Calculated properties

Al$_{2}$NP in Pmc2$_{1}$, orthorhombic (pressure: 4 GPa) was studied in r²SCAN, where its maximum first-shell bond length around aluminum equals 1.959 Å and its volume strain ε$_{V}$ equals -2.785 %. Within LAK, ScZnPO in P4/nmm, tetragonal (remark: doubtful: it includes the strain energy of another functional's geometry) is found to have a ΔE$_{f}$ of -1.85 eV per atom. CdGaAlSSe$_{3}$ in P1, triclinic was studied in r²SCAN, where its static relative permittivity equals 8.8. Within LDA, Ta2CuAs4 in P-4m2 (on the lattice of Zr2CuAs4) is found to have a theoretical E$_{gap}$ of 0.00 eV. ordered GaP$_{0.25}$As$_{0.25}$Sb$_{0.5}$ in R3m, rhombohedral (pressure: 4.5 GPa) was studied in GGA-PBEsol, where its mean atomic volume equals 23.3 A^3/atom. Within GGA-PBEsol, Zn$_{2}$Cu in P4/nmm, tetragonal (ε$_{biax}$ = -2.4% in the (001) plane) is found to have a lowest ω$_{opt}$(Γ) (< 0 if imaginary) of 72.54 cm⁻¹. RuWO5 in Amm2 was studied in r²SCAN, where its mean atomic volume equals 12.8 A^3/atom. Within GGA-PBEsol, ZnIn$_{2}$SiO$_{6}$ in R$\bar{3}$, rhombohedral is found to have an elastic tensor component C$_{33}$ of 256.6 GPa, an elastic tensor component C$_{44}$ of 60.45 GPa, a ν$_{VRH}$ of 0.305, a polycrystalline longitudinal elastic wave velocity v$_{l}$ of 6.237 km/s, a transverse wave speed c$_{T}$ in a polycrystalline solid of 3.303 km/s and a Θ$_{D}$ (elastic) of 503.8 K. Within r²SCAN+D3(BJ), Ti2ZrSnS8 in Cm is found to have an ω$_{max}$(Γ) of the simulation cell of 379.6 cm⁻¹. Sn$_{5}$GeSi$_{3}$C$_{3}$ in Cm, monoclinic was studied in GGA-PBEsol (remark: doubtful: it relaxed to a cell whose proportions differ from the given one's by over 8%), where its incompressibility equals 84 GPa. Li$_{2}$NaTaS$_{4}$ in P$\bar{4}$2m, tetragonal (ε$_{biax}$ = +4.5% in the (001) plane) was studied in MACE-MPA-0 (machine-learned potential), where its mean atomic volume equals 34.9 A^3/atom. Ti4Pt4Pb3Si in Amm2 was studied in r²SCAN+SOC, where its theoretical E$_{gap}$ equals 0.54 eV. Hf$_{2}$AlSi$_{2}$ in Immm, orthorhombic (ε$_{biax}$ = -1.6% in the (010) plane) was studied in r²SCAN, where its maximum first-shell bond length around hafnium equals 3.452 Å and its strain along the (010) plane normal equals 1.648 %. TiZn2Al in P4/mmm was studied in r²SCAN, where its lowest ω$_{opt}$(Γ) (< 0 if imaginary) equals 152.6 cm⁻¹. ordered RuNiGe$_{0.5}$Si$_{0.5}$ in P4mm, tetragonal was studied in PET-OMat-S (machine-learned potential), where its ΔE$_{f}$ equals -0.24 eV per atom. Within HSE06, Nb$_{4}$RuAlC$_{2}$ in P$\bar{6}$m2, hexagonal is found to have a theoretical E$_{gap}$ of 0.00 eV. Within evGW@r²SCAN, ordered In$_{0.25}$Ga$_{0.75}$P$_{0.75}$As$_{0.25}$ in R3m, rhombohedral (ε$_{biax}$ = -1% in the (0001) plane) is found to have a theoretical direct band gap of 1.418 eV. ordered InPSTe$_{2.5}$Se$_{0.5}$ in P1, triclinic was studied in PET-OMAD-S (machine-learned potential), where its mean atomic volume equals 30.0 A^3/atom. Sr$_{2}$Fe$_{2}$OS$_{2}$H$_{2}$ in I4/mmm, tetragonal was studied in r²SCAN, where its lowest ω$_{opt}$(Γ) (< 0 if imaginary) equals 67.11 cm⁻¹. Within rMS-RPBEl, alpha-ThSi2-type lanthanum disilicide in I4$_{1}$/amd, tetragonal is found to have a density of states within about 0.2 eV of the Fermi energy of 0.442 states/eV per atom. Within HSE12, V$_{2}$MoPd in P4/nmm, tetragonal (fixed V$_{2}$MoAu cell) is found to have a density of states within about 0.2 eV of the Fermi energy of 0.421 states/eV per atom. Within WC, LiAg2Si in Fm-3m (on the lattice of LiCu2Si) is found to have a density of states within about 0.2 eV of the Fermi energy of 0.193 states/eV per atom and an average electron speed at the Fermi level of 12.44 10⁵ m/s. Within Stillinger-Weber (force field), ordered CdS$_{0.4}$Se$_{0.4}$Te$_{0.2}$ in I$\bar{4}$m2, tetragonal is found to have a Voigt–Reuss–Hill shear modulus of 30.47 GPa, a Hill-averaged Young's modulus of 76.75 GPa, an elastic tensor component C$_{11}$ of 92.92 GPa, an elastic tensor component C$_{12}$ of 27.30 GPa, an elastic tensor component C$_{13}$ of 37.48 GPa and an elastic tensor component C$_{33}$ of 88.23 GPa. CuAu-ordered copper gallium sulfide in P$\bar{4}$m2, tetragonal was studied in GGA-PBEsol, where its m$_{e}$* equals 0.12 m₀. Experiment gives CuGaS2 (I-42d) an electron mass of 0.13 m_e (phase-shift-difference).